DFT results

first transition state in the aqueous cleavage of the Si-O bond of Si(OH)-O at a corner of the cube Si8O12, whose other corners bear H (a cluster model of SiO2) by HF, 3 further explicit waters, etchant at 1 mol/L, associative path; at this point: Si-F forms and H transfer | B3LYP-D4/C-PCM | Si-O distance (bond to the leaving group): 1.704 Å | magnitude of the imaginary frequency: 203 cm-1 | Si-F distance (forming bond): 1.904 Å | angle between the forming bond and the bond to the leaving group: 177 degrees
baddeleyite-type hafnium oxide, La–Si complex (LaHf–SiHf), in its lowest form at each charge | HSE06 (remark: not checked against measurements) | change in formation energy at a hydrostatic volume change of -1.5% (charge -1, Fermi level at the valence band top): 238 meV | change in formation energy at a hydrostatic volume change of +1.5% (charge -1, Fermi level at the valence band top): -234 meV | change in formation energy at -2% biaxial strain in the (001) plane (charge -1, Fermi level at the valence band top): 295 meV | change in formation energy at +2% biaxial strain in the (001) plane (charge -1, Fermi level at the valence band top): -399 meV | change in formation energy at -1% strain under uniaxial stress along [100] (charge -1, Fermi level at the valence band top): 159 meV | change in formation energy at +1% strain under uniaxial stress along [100] (charge -1, Fermi level at the valence band top): -169 meV
SiGe (F-43m) with 6.25% of the Si atoms replaced by Be (1.5×10²¹ cm⁻³), ordered alloy, periodic array of neutral dopants, at the undoped r2SCAN lattice, no spin-orbit coupling | LAK on r2SCAN geometries (remark: not checked against measurements) | shift of the valence band edge on doping (aligned at the host's cores): 0.315 eV | spectral weight kept by the valence band edge: 93 % | share of the valence band edge on Be: 5.0 % | shift of the conduction band edge on doping (aligned at the host's cores): 0.182 eV | spectral weight kept by the conduction band edge: 98 % | share of the conduction band edge on Be: 1.0 %
MoSSe bilayer (SeMoS/SMoSe from the bottom) with AbA AbA registry, at +2% biaxial strain, sites lettered from the bottom, anions in capitals | rev-vdW-DF2 (remark: not checked against measurements; sensitive to the choice of valence shells) | energy relative to AbA BcB stacking: 84.35 meV per unit cell | interlayer spacing between the facing atomic planes: 3.617 Å
the aqueous equilibrium [Au(H2O)2]⁺ + C10H12N2O8⁴⁻ ⇌ [Au(C10H13N2O8)(OH)]³⁻ + H2O, ligand, in any protonation state: ethylenediaminetetraacetate | ωB97M-V/C-PCM//B3LYP-D4 with no outer waters (remark: the same calculation in ωB97M-V/SMD missed its lab check) | log10 of the binding constant at 25 °C: 28.2
AlH(CH3)2* → AlH(CH3)* + CH3* on Cp-precovered (3.7 nm⁻²) Al/Ni-terminated NiAl(110), 1.64 nm² cell | optB88-vdW//rev-vdW-DF2 (remark: the same calculation in rev-vdW-DF2 missed its lab check on clean surfaces' barriers; the barrier may be far too high, as the path may not begin at the reactant's lowest pose; the clean surface's cell may differ in width) | energy of the transition state less that on the clean surface, both relative to the gas: 0.64 eV
α-alumina, Ca substitutional on Al (CaAl), charge +1, spin 1, about C1 symmetry, nucleus: Al with 6 O at 1.80 to 2.16 Å, 2.16 Å from the atom with the most spin | r2SCAN on HSE06 geometries (remark: the isotropic part lacks core polarization) | isotropic ²⁷Al hyperfine coupling a: -9.15 MHz | axial ²⁷Al hyperfine coupling b (A∥ = a + 2b): 0.18 MHz
amorphous In-Ga-Zn oxide (In:Ga:Zn = 3:2:1), In atom (bonded to 5 O; 3.93 Å from the defect) at an O vacancy (charge 0; the missing O was bonded to 3 In and 1 Ga; nearest metals Ga at 1.6 Å, In at 2.0 Å, In at 2.6 Å, In at 2.6 Å and In at 3.6 Å) | r2SCAN (remark: such values missed their lab check, which had only other elements; a learned potential made the glass) | quadrupole coupling C_Q of ¹¹⁵In: -275 MHz | field-gradient asymmetry η: 0.58
dissociation of adsorbed SiHCl3 into adsorbed SiCl3 and adsorbed H on Ni-terminated δ-Ni2Si(100), axes ordered b < a < c, at a PF3 precoverage of 2.9 nm⁻², 1.05 nm² cell | harmonic transition-state theory on r2SCAN+rVV10//rev-vdW-DF2 (remark: the same calculation in rev-vdW-DF2 missed its lab check on clean surfaces' barriers; the layer rearranges into a higher form than its reference, and a lower one may exist) | log10 of the backward rate constant in s⁻¹ (300 °C, per site at unit coverages): 7.6 | log10 of the reaction probability per collision from the gas (300 °C, if the layer doesn't block it): 0.0
ordered In0.25Al0.75P in P-43m, La substitutional on In (LaIn), an ordered alloy | r2SCAN | unpaired electrons (charge +1): 1 | unpaired electrons (charge 0): 0.0
amorphous SiO2 (low density), reaction Si-O + HCl → Si-Cl + H-O of one molecule with one Si-O bond, at the bond with the lowest transition state found | PBE0-D3(BJ) on r2SCAN+rVV10 geometries (remark: barely checked against measurements; the glass is a bond-switching model; probably about 0.2 eV too low, to judge by coupled cluster on molecules; the attacked bond doesn't fully break) | activation barrier (from the molecule's lowest state beside the bond): 0.99 eV
amorphous Ga-Zn-O with Ga:Zn = 1:1, Ga atom (with a share of the trapped electrons; neighbours O at 1.88 and 1.92 Å; H at 1.69 Å; nearest metal Ga at 2.47 Å; 1.09 Å from the defect) at an O vacancy holding one H (charge -1; as H on metal; the missing O was bonded to 2 Ga and 2 Zn; nearest metals Ga at 1.1 Å, Ga at 1.7 Å, Zn at 2.3 Å, Zn at 2.4 Å and Zn at 3.5 Å) | r2SCAN (remark: a learned potential made the glass; metals trap two of the electrons) | gain of s electrons in the atom's sphere (relative to the same atom without the defect): 0.14
the reaction SiFN(CH3)2* → SiN(CH3)2* + F* on Si-terminated Mo5Si3(110) | rev-vdW-DF2 (remark: this method missed its lab check) | activation barrier from the adsorbed reactant: 0.70 eV
wurtzite AlN in P63mc, Ge on Al's site next to Sc on Al's site, charge 0, spin 1/2, about C1 symmetry, nucleus: N with 3 Al at 1.88 to 1.92 Å and 1 Ge at 1.93 Å, 1.93 Å from the atom with the most spin | DD-PBE0 on HSE06 geometries (remark: this charge is never the stable one) | isotropic ¹⁴N hyperfine coupling a: 51.8 MHz | axial ¹⁴N hyperfine coupling b (A∥ = a + 2b): 4.62 MHz | quadrupole coupling eQVzz/h of ¹⁴N: 1.71 MHz | net spin on the atom (in its Voronoi cell): 0.105 electrons
amorphous Ta36Ti54N10, melt-quenched | r2SCAN on PBEsol geometries (remark: a learned potential made the glass) | rough share of the projected density of states at the Fermi level (on Ta): 37 % | rough share of the projected density of states at the Fermi level (on Ti): 62 % | rough share of the projected density of states at the Fermi level (on N): 0.0 %
Rh(CH2CHCH2) adsorbed on a MnP-type RhSi(011) slab (axes b < a < c), Si-terminated and precovered with 15.2 Si per nm², 1.58 nm² cell | rev-vdW-DF2 (remark: this method missed its lab check on clean surfaces) | formation energy (against Rh(s), CH4(g) and H2(g)): 1.46 eV | change in adsorption energy from the clean surface (positive if weaker): -0.64 eV